First-principles data

Compound, System, Functional, Remark, Result
additional niobium atom in the amorphous Ru₄₆W₂₈N₂₆ matrix, "geometry-optimized from the largest cavities, site average", RPBE on r2SCAN geometries, the same calculation in r2SCAN missed its lab check; a learned potential made the glass; the glass settled further at some sites; single hops understate the barrier to diffusion, barrier of the easiest single hop 1.21 eV
additional germanium atom in the amorphous Ru₅₀Ti₅₀ matrix, "geometry-optimized from the largest cavities, site average", RPBE on r2SCAN geometries, the same calculation in r2SCAN missed its lab check; a learned potential made the glass; single hops understate the barrier to diffusion, barrier of the easiest single hop 0.98 eV
an extra In atom in amorphous Ru37Ta37N26, "relaxed from the largest voids, mean over sites", RPBE on r2SCAN geometries, the same calculation in r2SCAN missed its lab check; a learned potential made the glass; single hops understate the barrier to diffusion, barrier of the easiest single hop 1.66 eV; solution energy at the easiest hop's saddle (against bulk In) 3.56 eV
an extra Ta atom in amorphous Ni50Ta50, "relaxed from the largest voids, mean over sites", RPBE on r2SCAN geometries, the same calculation in r2SCAN missed its lab check; a learned potential made the glass; some hops don't start from their lowest state; single hops understate the barrier to diffusion, barrier of the easiest single hop 1.04 eV
additional beryllium atom in the amorphous W₆₄B₂₀N₁₆ matrix, "geometry-optimized from the largest cavities, site average", DFT-r2SCAN, this method missed its lab check; a learned potential made the glass; single hops understate the barrier to diffusion, barrier of the easiest single hop 0.79 eV; solution energy at the easiest hop's saddle (against bulk Be) 0.50 eV
additional zirconium atom in the amorphous Zr₄₁Si₁₁N₄₈ matrix, "geometry-optimized from the largest cavities, site average", RPBE on r2SCAN geometries, the same calculation in r2SCAN missed its lab check; a learned potential made the glass; other atoms move most in some hops; some hops don't start from their lowest state; the glass settled further at some sites; single hops understate the barrier to diffusion, barrier of the easiest single hop 1.18 eV; solution energy at the easiest hop's saddle (against bulk Zr) 0.81 eV
additional niobium atom in the amorphous W₃₆Si₁₄N₅₀ matrix, "geometry-optimized from the largest cavities, site average", DFT-r2SCAN, this method missed its lab check; a learned potential made the glass; the electronic state varies in some hops; other atoms move most in some hops; single hops understate the barrier to diffusion, barrier of the easiest single hop 1.55 eV; solution energy at the easiest hop's saddle (against bulk Nb) 0.46 eV
additional niobium atom in the amorphous W₃₉Si₂₃N₃₈ matrix, "geometry-optimized from the largest cavities, site average", RPBE on r2SCAN geometries, the same calculation in r2SCAN missed its lab check; a learned potential made the glass; the glass settled further at some sites; other atoms move most in some hops; single hops understate the barrier to diffusion, barrier of the easiest single hop 1.63 eV
additional yttrium atom in the amorphous Ta₇₅Si₂₅ matrix, "geometry-optimized from the largest cavities, site average", PBEsol on r2SCAN geometries, the same calculation in r2SCAN missed its lab check; a learned potential made the glass; single hops understate the barrier to diffusion, barrier of the easiest single hop 2.01 eV; solution energy at the easiest hop's saddle (against bulk Y) 4.80 eV
additional tantalum atom in the amorphous TiB₂ matrix, "geometry-optimized from the largest cavities, site average", RPBE on r2SCAN geometries, the same calculation in r2SCAN missed its lab check; a learned potential made the glass; the glass settled further at some sites; single hops understate the barrier to diffusion, barrier of the easiest single hop 3.29 eV; solution energy at the easiest hop's saddle (against bulk Ta) 2.21 eV
additional niobium atom in the amorphous Ta₃₉Al₁₄N₄₇ matrix, "geometry-optimized from the largest cavities, site average", DFT-r2SCAN, this method missed its lab check; a learned potential made the glass; single hops understate the barrier to diffusion, barrier of the easiest single hop 1.69 eV; solution energy at the easiest hop's saddle (against bulk Nb) 2.79 eV